## BaCl₃ (space group P2₁/m, monoclinic)
r2SCAN results
net magnetic moment μ: 0.2 μB per atom

## CaNaO₄Sb (space group Pmc2₁, orthorhombic)
r2SCAN results
remark: without LO-TO splitting
highest phonon wavenumber at q = 0 (without LO–TO splitting): 719 cm^-1

## BiI₂O₂Sb (space group Cm, monoclinic)
r2SCAN with spin-orbit coupling results
single-axis share of the spin texture at the conduction band minimum in r²SCAN: 53 %
CB-edge spin splitting Δc from r2SCAN: 34 meV
VB-edge spin splitting Δv from r2SCAN: 139 meV
linear spin-splitting coefficient at the conduction band minimum (r2SCAN): 0.73 eV Å
valence-band-edge valley splitting calculated with r²SCAN: 139 meV

## H₄RhSc (space group Cmcm, orthorhombic)
r2SCAN results
density ρ: 5.13 g/cc
decomposition energy (negative if stable): 58 meV atom⁻¹
cohesive energy Ec: 3.60 eV atom⁻¹
N(EF): 0.23 per eV per atom

## RbFeZnAs2 (space group I-4m2)
HSE06 results
theoretical minimum vertical gap between the valence and conduction bands: 1.09 eV

## Co₄KO₁₂P₃ (space group Pnnm, orthorhombic)
r2SCAN+U results
V/N: 12 Å3/atom

## NbZnAl2 (space group I-4m2)
r2SCAN results
V/N: 16 Å3/atom

## TbNi2As2 (space group P4/nmm)
PBEsol results
fully quasi-harmonic average linear thermal expansivity at 300 K using the PBEsol functional: 13.4 ppm/°C
fraction of the positive thermal expansion canceled by negative-Grüneisen modes at 300 K (PBEsol): 0.0 %

## CrI3 (space group P63/mcm)
r2SCAN+rVV10 results
formation enthalpy: -0.6 eV atom⁻¹
experiment: CrI3 (phase not stated): formation enthalpy = -200 kJ/mol (298 K)

## Br₅Ga₃Po₂ (space group P1, triclinic)
r2SCAN+rVV10, with polar phonons by Feynman's polaron results
Fröhlich polaron mass for electrons: 0.491 m₀

## AlCu₂Mg (space group P3m1, trigonal)
r2SCAN results
formation enthalpy: -0.2 eV atom⁻¹

## Li2MgSnTe4 (space group I-4)
r2SCAN+rVV10 results
net magnetic moment μ: 0.0 μB per atom

## LuSn3 (space group Pm-3m)
r2SCAN results
formation enthalpy: -0.3 eV atom⁻¹
experiment: formation enthalpy = -156.5 kJ/mol, or -0.4055 eV/atom (e.m.f.)

## HScSi (space group Cmcm, orthorhombic)
r2SCAN+rVV10 results
net magnetic moment μ: 0.0 μB per atom

## OsTa (space group P4/mmm, tetragonal)
r2SCAN, from the Fermi surface results
mean plasma frequency: 7.08 eV

## B₂BaF₈ (space group C2/m, monoclinic)
r2SCAN+rVV10 results
static dielectric constant: 6

## As₄BiRh₆ (space group P6̄m2, hexagonal)
r2SCAN results
net magnetic moment μ: 0.0 μB per atom

## Ti2ZnAl (space group P4/mmm)
linear response in r2SCAN results
r2SCAN electron-phonon coupling strength: 0.39

## CdK₄P₂ (space group R3̄m, rhombohedral)
r2SCAN+rVV10 results
V/N: 35 Å3/atom

## Ag₂I₆Se (space group C2/m, monoclinic)
r2SCAN results
electronic contribution to the dielectric constant: 9.51

## LiGeSbTe3 (space group P31)
r2SCAN+rVV10 results
V/N: 28 Å3/atom

## inverse perovskite F₃LiSr
r2SCAN results
net magnetic moment μ: 0.0 μB per atom

## SnTeTi (space group P4/nmm, tetragonal)
PBEsol results
Allen–Dynes logarithmic average frequency: 16.0 meV
λ⟨ω²⟩: 51 meV²

## TbInTa2O8 (space group P2)
PBEsol results
remark: 4f moments left out
net magnetic moment μ: 0.0 μB per atom

## LaSe₂Tl (space group R3̄m, rhombohedral)
r2SCAN+rVV10 results
density ρ: 6.57 g/cc
decomposition energy (negative if stable): -4 meV atom⁻¹
cohesive energy Ec: 4.64 eV atom⁻¹

## LaMgSb₂ (space group P4/nmm, tetragonal)
r2SCAN+rVV10 results
V/N: 28 Å3/atom

## ITeZr (space group Pmmn, orthorhombic)
r2SCAN+rVV10 results
V/N: 32 Å3/atom

## alpha-SnS (space group Pnma)
HSE06 results
theoretical minimum vertical gap between the valence and conduction bands: 1.38 eV
experiment: smallest direct gap = 1.3 eV (orthorhombic)

## PbBiHg2F7 (space group P1)
HSE06 results
theoretical minimum vertical gap between the valence and conduction bands: 4.08 eV
theoretical Eg (with SOC): 3.84 eV
density ρ: 6.97 g/cc
decomposition energy (negative if stable): 33 meV atom⁻¹

## Sn2TeCl2 (space group R-3m)
r2SCAN+rVV10 results
highest hole effective mass in any crystal direction: 1.01 m₀
splitting between the top two valence bands at the VBM: 0.98 eV
smallest vertical gap to the next band up among states near the conduction band edge: 0.64 eV
smallest energy separation to the next band among states near the valence band maximum: 0.88 eV
absolute CBM offset between spin channels: 0.00 eV
depth of the highest opposite-spin valence state below the valence band maximum: 0.00 eV

## BHO₂ (space group C2, monoclinic)
r2SCAN+D4 results
formation enthalpy: -2.0 eV atom⁻¹
experiment: BHO2 (phase not stated): formation enthalpy = -794.25 kJ/mol (298.15 K)

## Ge₄Ir₂PaY (space group Immm, orthorhombic), wavelength: 633, thickness: 10
PBEsol results
chroma in the L*a*b* color space: 5
integrated solar absorptance A_sol of an optically flat surface: 48 %
T_vis (daylight, 10 nm thick film): 23 %
photon-energy span of the hyperbolic band: 0.00 eV
difference in %R between polarizations (λ = 633 nm): 9 points